DFT results

Within r2SCAN, Ca2ScPt7Si3 (#119) is found to have an interband ε2 (0.5 eV) of 45, an interband ε2 (0.75 eV) of 41, an interband ε2 (1 eV) of 37, an interband ε2 (1.25 eV) of 34, an interband ε2 (1.5 eV) of 29 and an interband ε2 (2 eV) of 23. Within r2SCAN+rVV10, Sn5Te4S (R3m) is found to have a volume of 30 Å³ per atom.